Formula	Case	Theory	Remark	Result
bismuth in place of an ruthenium atom in amorphous Ru₇₂B₂₈	arithmetic mean over sites	r2SCAN	not checked against measurements; a learned potential made the glass; some hops differ from the host atom's; sites were chosen for an easy hop of the host's atom	E_bind to an adjacent Ru vacancy (> 0 for attraction) 0.95 eV
Zn on Ru's site in amorphous Ru50Ti50	mean over sites	r2SCAN	not checked against measurements; a learned potential made the glass; sites were chosen for an easy hop of the host's atom	E_bind to an adjacent Ru vacancy (> 0 for attraction) -0.14 eV; jump barrier into an adjacent ruthenium vacancy 0.44 eV
Sb on Ru's site in amorphous Ru37Ta37N26	mean over sites	PBEsol on r2SCAN geometries	not checked against measurements; a learned potential made the glass; only 1 site gave a value; sites were chosen for an easy hop of the host's atom	E_bind to an adjacent Ru vacancy (> 0 for attraction) -0.06 eV